Calculated properties

Within r2SCAN, a (130) slab of PdAl3 (Cmcm) is found to have a work function of 4.45 eV.